First-principles data

Silicon-site iron in chalcopyrite ZnSiP2 (substitution level 1/8) was studied in MACE-MPA-0 (machine-learned potential), where its ΔE_sub equals 1.38 eV.
Within r2SCAN+SOC, Hg substituting for Zn in Mg5Zn in R32 (1 in 8) (remark: doubtful: it includes the strain energy of another functional's geometry) is found to have a ΔE_sub of -0.66 eV.
Magnesium-site strontium in wurtzite-stannite Cu2MgSiS4 (substitution level 1/4) was studied in SevenNet-0 (machine-learned potential), where its ΔE_sub equals -1.08 eV.
Indium-site lead in Zr2MnIn2S6 in C2/m (substitution level 1/6) was studied in r²SCAN (remark: not the ground state), where its ΔE_sub equals 0.48 eV.
Lu substituting for Sc (site 2 of 2) in YSc4In3N8 in P2/m (1 in 12) was studied in optB88-vdW (remark: doubtful: it includes the strain energy of another functional's geometry), where its ΔE_sub equals 0.22 eV.
Ti substituting for Zr (14-fold site) in MgZr6N in P-1 (1 in 18) was studied in GGA-PBEsol, where its ΔE_sub equals 0.29 eV.
Within SOGGA, nickel-site iridium (site 2 of 7) in Ni7PdGe4 in Pm (substitution level 1/14) is found to have a ΔE_sub of 0.34 eV.
Within BEEF-vdW, barium-site calcium in hexagonal perovskite NiBaO3 (substitution level 1/6) (remark: doubtful: it includes the strain energy of another functional's geometry) is found to have a ΔE_sub of 0.81 eV.
Cobalt-site rhodium in A15 CoV3 (substitution level 1/8) was studied in HSE, where its ΔE_sub equals -1.42 eV.
Within r2SCAN+D3(BJ)-ATM, P substituting for Se (site 3 of 3) in Cd4Se3Te in Pm (1 in 12) (remark: doubtful: it includes the strain energy of another functional's geometry) is found to have a ΔE_sub of 2.23 eV.
Within GGA-PBEsol, rubidium-site cesium in RbHS in R3m (substitution level 1/12) is found to have a ΔE_sub of -0.03 eV.
Zirconium-site niobium in Fe3MoZr2 in R-3m (substitution level 1/12) was studied in GGA-PBEsol (remark: doubtful: it relaxed to a cell whose proportions differ from the given one's by over 8%), where its ΔE_sub equals 0.51 eV.
Silicon-site lead in thortveitite (Sc2Si2O7) in C2/m (substitution level 1/6) was studied in WC (remark: doubtful: it includes the strain energy of another functional's geometry), where its ΔE_sub equals 7.29 eV.
Within GGA-PBEsol, molybdenum-site palladium in scheelite-type MoBaO4 (substitution level 1/4) is found to have a ΔE_sub of 10.79 eV.
Within SevenNet-l3i5 (machine-learned potential), Si substituting for In in Ag5ZnIn in P4/mmm (1 in 4) is found to have a ΔE_sub of 0.92 eV.
Aluminum-site iron (next to 1 C and 3 N) in Al8C3N4 in R-3m (substitution level 1/24) was studied in HSE, where its ΔE_sub equals 2.39 eV.